{"formula": "HfO6Sr2Zr", "sg": "P4/mcc, no. 124", "xc": "MACE-MPA-0+D3(BJ) (machine-learned potential)", "maximum zone-centre phonon frequency ω_max of the modelled cell [cm-1]": 796.6, "E − E(I4/m ordering) [meV per atom]": 0.379}
{"formula": "B1 InN", "xc": "DFT-PBEsol", "maximum zone-centre phonon frequency ω_max of the modelled cell [cm-1]": 478.9}
{"formula": "rhombohedral KNbO3", "sg": "R3m, no. 160", "xc": "DFT-PBEsol", "maximum zone-centre phonon frequency ω_max of the modelled cell [cm-1]": 887.1}
{"formula": "Al2NP", "sg": "Ima2", "xc": "DFT-r2SCAN", "maximum zone-centre phonon frequency ω_max of the modelled cell [cm-1]": 659.3, "E − E(R3m ordering) [meV per atom]": -31.37}
{"formula": "MnSe", "sg": "R-3m, no. 166", "case": "external pressure of 4 GPa", "xc": "PET-OMat-S (machine-learned potential)", "maximum zone-centre phonon frequency ω_max of the modelled cell [cm-1]": 185.9}
{"formula": "NaO3Ta", "sg": "R3c, no. 161", "xc": "PET-OMat-S (machine-learned potential)", "maximum zone-centre phonon frequency ω_max of the modelled cell [cm-1]": 926.5}
{"formula": "F4K2Pt", "sg": "Fmmm, no. 69", "xc": "DFT (LDA)", "remark": "doubtful: it relaxed to a cell whose proportions differ from the given one's by over 8%", "maximum zone-centre phonon frequency ω_max of the modelled cell [cm-1]": 497.3}
{"formula": "GeHfO8Si2", "sg": "P222_1, no. 17", "xc": "MACE-MPA-0 (machine-learned potential)", "maximum zone-centre phonon frequency ω_max of the modelled cell [cm-1]": 935.5, "E − E(C222 ordering) [meV per atom]": -21.27}
{"formula": "AlAuMn2", "sg": "P4/mmm, no. 123", "xc": "MACE-MPA-0 (machine-learned potential)", "maximum zone-centre phonon frequency ω_max of the modelled cell [cm-1]": 244.7}
{"formula": "W2AlN3", "sg": "Immm", "xc": "SevenNet-0 (machine-learned potential)", "maximum zone-centre phonon frequency ω_max of the modelled cell [cm-1]": 927.1}
{"formula": "MnO3Tl", "sg": "R3c, no. 161", "xc": "PET-OMat-S (machine-learned potential)", "maximum zone-centre phonon frequency ω_max of the modelled cell [cm-1]": 502.1}
{"formula": "O6PbSrTi2", "sg": "Imm2, no. 44", "case": "+3% axial strain in the [001] direction", "xc": "MACE-MPA-0 (machine-learned potential)", "maximum zone-centre phonon frequency ω_max of the modelled cell [cm-1]": 784.5, "E(ε) − E(0) [meV per atom]": 4.456, "uniaxial stress σ (positive in tension) [GPa]": 3.464}
{"formula": "rock-salt OZn", "xc": "DFT-PBE", "maximum zone-centre phonon frequency ω_max of the modelled cell [cm-1]": 483.9}